{"compound": "wurtzite AlN", "space_group": "P63mc", "system": "Ge_{N}, net spin 2 μB at charge +1 and 1 μB at charge 0", "method": "HSE06 + one-dimensional multiphonon theory", "remark": "the carrier changes its orbital on the way; from an extrapolated curve; other routes probably dominate; depends on where the coupling is taken; such values missed their lab check badly, and real capture can be far faster", "hole-capture cross section of the 0 charge state at 300 K, direct multiphonon process [cm²]": 8.7e-23, "hole-capture cross section of the 0 charge state at 150 K, direct multiphonon process [cm²]": 3.8e-23, "hole-capture cross section of the 0 charge state at 450 K, direct multiphonon process [cm²]": 3.3e-22, "hole trapping coefficient at 300 K via direct multiphonon emission, trap charge state 0 prior to capture [cm³/s]": 8.1e-16, "Ea of the hole-capture cross-section σp(T) around 300 K (initial charge state q = 0) [eV]": 0.06}
{"compound": "beta-Ga2O3", "system": "V_{O}-H_{i} associate, on the O site with 3 Ga neighbours at a mean 1.91 Å, net spin 0 μB at charge +3 and 1 μB at charge +2, in a metastable form at charge +3", "method": "DD-r²SCAN + one-dimensional multiphonon theory with HSE06 coupling", "remark": "it has rearranged away from the named sites; one charge is never the lowest (negative U); the pair isn't bound at some charges; one vibration describes it poorly; from an extrapolated curve; near or past the s-wave limit, so it only shows fast capture; such values missed their lab check badly, and real capture can be far faster", "direct multiphonon electron capture cross-section at 300 K, charge state +3 [cm²]": 3.7e-13}
{"compound": "ferroelectric orthorhombic HfO2", "system": "H_{i}, net spin 0 μB at charge +1 and 1 μB at charge 0", "method": "HISS + one-dimensional multiphonon theory with HSE06 coupling", "remark": "one charge is never the lowest (negative U); from an extrapolated curve; other routes probably dominate; near or past the s-wave limit, so it only shows fast capture; such values missed their lab check badly, and real capture can be far faster", "direct multiphonon electron capture cross-section at 300 K, charge state +1 [cm²]": 3.3e-15}
{"compound": "diamond cubic Si", "system": "Bi_{Si}-V_{Si} associate, net spin 1 μB at charge 0 and 2 μB at charge -1", "method": "r²SCAN + one-dimensional multiphonon theory with HSE06 coupling", "remark": "the spin is unsure; may be a broken-symmetry spin state; other routes probably dominate; such values missed their lab check badly, and real capture can be far faster", "direct multiphonon electron capture cross-section at 300 K, charge state 0 [cm²]": 8.9e-16}
{"compound": "alpha-Al2O3", "space_group": "R-3c", "system": "Au_{i}, net spin 0 μB at charge +1 and 1 μB at charge 0, in a metastable form at charge 0", "method": "DD-r²SCAN + one-dimensional multiphonon theory with HSE06 coupling", "remark": "one charge is never the lowest (negative U); it has rearranged away from the named sites; from an extrapolated curve; near or past the s-wave limit, so it only shows fast capture; such values missed their lab check badly, and real capture can be far faster", "direct multiphonon electron capture cross-section at 300 K, charge state +1 [cm²]": 5.4e-12}
{"compound": "beta-Si3N4", "system": "Bi_{Si}, net spin 1 μB at charge -2 and 0 μB at charge -3", "method": "HISS + one-dimensional multiphonon theory with HSE06 coupling", "remark": "it has rearranged away from the named sites; one vibration describes it poorly; the repulsion is overstated; depends on where the coupling is taken; such values missed their lab check badly, and real capture can be far faster", "direct multiphonon electron capture cross-section at 300 K, charge state -2 [cm²]": 1.2e-19}
{"compound": "wurtzite GaN", "space_group": "P63mc", "system": "B_{Ga}-V_{Ga} associate, net spin 1 μB at charge +2 and 0 μB at charge +1, in a metastable form at charge +1", "method": "HISS + one-dimensional multiphonon theory with HSE06 coupling", "remark": "the same atoms are lower as another defect; the spin is unsure; may be a broken-symmetry spin state; such values missed their lab check badly, and real capture can be far faster", "hole-capture cross section of the +1 charge state at 300 K, direct multiphonon process [cm²]": 2.6e-18}
{"compound": "4H-SiC", "space_group": "P63mc", "system": "V_{Si}-V_{Si} associate, on the hexagonal site of Si and the quasi-cubic site of Si, net spin 6 μB at charge -2 and 5 μB at charge -3, in a metastable form at charge -2 and -3", "method": "HSE06 + one-dimensional multiphonon theory", "remark": "the same atoms are lower as another defect; the pair isn't bound at some charges; from an extrapolated curve; such values missed their lab check badly, and real capture can be far faster", "direct multiphonon electron capture cross-section at 300 K, charge state -2 [cm²]": 1.4e-19, "direct multiphonon electron capture cross-section at 150 K, charge state -2 [cm²]": 1.2e-20, "direct multiphonon electron capture cross-section at 450 K, charge state -2 [cm²]": 4.4e-19, "electron capture coefficient Cn at 300 K by direct multiphonon capture, initial charge state -2 [cm³/s]": 2.8e-12, "local Arrhenius activation energy of the electron-capture cross-section σn at about 300 K, trap charge -2 before capture [eV]": 0.08}